Calculated properties

Q: What does r2SCAN meta-GGA give for SrMgPt4 (F-43m, No. 216)?
A: The principal component of the electric field gradient at the platinum site is -23.4 ×10²¹ V/m² and the electric field gradient asymmetry η at the platinum nucleus is 0.00.

Q: What does r2SCAN with HSE06 band edges give for the Sc_{Mg} defect in MgAl2TiO6 (R3, No. 146) (defect formation energy minimized over growth conditions) (remark: further charges may be stable)?
A: The formation energy at the VBM for charge state 0 is 0.41 eV.

Task: estimate the r2SCAN with HSE06 band edges result for the Pb_{Zr} defect in PZT 75/25 (Pb4Zr3TiO12) (P1, No. 1) (Wyckoff position 1a at (0.64, 0.69, 0.88), chemical potentials most favourable to the defect).
Answer: formation energy at the VBM for charge state 0 0.77 eV

Task: estimate the r2SCAN+rVV10 with HSE06 band edges result for the F_{O} defect in kermesite (antimony oxysulfide) (2i, frac. coords. 0.03 0.4 0.07, growth conditions minimizing the defect's E_form) (remark: further charges may be stable).
Answer: formation energy (EF = Eg/2) -0.03 eV

Q: What does r2SCAN meta-GGA give for 193Ir Mössbauer spectroscopy of Y2IrAl8 (P4/mmm, No. 123)?
A: The Ir Mössbauer ΔEQ is 0.55 mm/s, the principal component of the electric field gradient at the iridium site is 3.54 ×10²¹ V/m² and the electric field gradient asymmetry η at the iridium nucleus is 0.00.

Q: What does r2SCAN+rVV10 give for Ba2IrPtN (P4/mmm, No. 123)?
A: The principal component of the electric field gradient at the iridium site is -68.1 ×10²¹ V/m² and the electric field gradient asymmetry η at the iridium nucleus is 0.00.

Task: estimate the r2SCAN+rVV10 result for P4mm BaTiO3(100)/I-4 ZnAl2Se4(100).
Answer: ideal work of separation 0.30 J/m2, smallest cross-interface atomic separation 2.81 angstrom and interface dipole Δ 0.88 eV

Task: estimate the r2SCAN shifted to the HSE06 gap result for Na2ZrGeSe4 (P2/m, No. 10).
Answer: absorption coefficient at 589 nm from direct transitions 23 per μm

Task: estimate the r2SCAN meta-GGA result for CaAu2Zn2Ga (P-3m1, No. 164).
Answer: magnitude of the Au quadrupole coupling constant 221 MHz and frequency of the uppermost Au NQR line 110 MHz

Q: What does r2SCAN+rVV10 give for HgVO3 (P-1, No. 2)?
A: The principal component of the electric field gradient at the mercury site is -54.4 ×10²¹ V/m², the electric field gradient asymmetry η at the mercury nucleus is 0.17, the magnitude of the Hg quadrupole coupling constant is 509 MHz and the frequency of the uppermost Hg NQR line is 256 MHz.

Task: estimate the r2SCAN+SOC result for Y2CoIr3 (R-3m, No. 166).
Answer: magnetocrystalline anisotropy coefficient 3.09 MJ/m³ and magnetic anisotropy energy (MAE) 2.0 meV per magnetic atom

Q: What does r2SCAN+rVV10 give for P63/mmc WS2(0001)/Pn-3m SiC2N4(111)?
A: The ideal work of separation is 0.16 J/m2 and the smallest cross-interface atomic separation is 3.21 angstrom.

Task: estimate the G0W0 from HSE06 result for BaCuTeF (P4/nmm, No. 129) (with r2SCAN cell and atomic positions).
Answer: calculated direct band gap 2.54 eV
Measurements on BaCuTeF (P4/nmm) find a band gap of 2.3 eV (P4/nmm, 298 K, bulk).

Task: estimate the r2SCAN meta-GGA result for PtCu2Sn4 (R-3m, No. 166).
Answer: principal component of the electric field gradient at the platinum site -10.3 ×10²¹ V/m² and electric field gradient asymmetry η at the platinum nucleus 0.00

Task: estimate the r2SCAN+rVV10 result for Cr(110) bonded to VB(101).
Answer: contact angle θ 72 degrees

Q: What does r2SCAN meta-GGA give for Na2V3SeS6 (Amm2, No. 38)?
A: The electron effective mass along a is 0.32 m_e, the electron effective mass along the b axis is 1.5 m_e and the electron m* (∥ c) is 2.0 m_e.